Computed values

pyrochlore O₃TaTl, temperature: 1200; PET-MAD corrected by r²SCAN, by heating in classical dynamics; first structural phase transition temperature (change in average-structure symmetry, MD with a DFT-corrected MLIP): 112 K
BO₄V (I4̄, #82), temperature: 1200; PET-MAD corrected by r²SCAN, by heating in classical dynamics; first structural phase transition temperature (change in average-structure symmetry, MD with a DFT-corrected MLIP): 188 K
LaO₈ReS (I4̄m2, #119), temperature: 1200; PET-MAD corrected by r²SCAN, by heating in classical dynamics; first structural phase transition temperature (change in average-structure symmetry, MD with a DFT-corrected MLIP): 338 K